Simulation summary

MgZnO₂ (Cm) by rigid-ion Morse (force field) => energy relative to the Cm ordering with 56% unlike pairs 0.899 meV per atom
InGaAl₂O₆ (Cm) by MACE-MPA-0 (machine-learned potential) => volume 11.2 Å³ per atom
NaSb (P4/mmm), using the NaBi cell parameters by optB88-vdW (remark: without LO-TO splitting) => maximum zone-center phonon frequency (no LO-TO splitting) 158 cm⁻¹
GeSi₇ (Pmm2), pressure: 4 GPa by LDA => volume 19.1 Å³ per atom
ZrRuNiSi₂ (I4̄m2) by PET-OMat-S (machine-learned potential) => bulk modulus 174 GPa
Na2SnMoO6 (R-3) by HSE06@PBE => calculated bandgap energy 4.19 eV
Li₄Sr (P6₃/mmc) by WC (remark: doubtful: it includes the strain energy of another functional's geometry) => heat of formation -0.03 eV per atom
NaBiF₂Br₂ (P4mm) by PBE0 => calculated bandgap energy 3.18 eV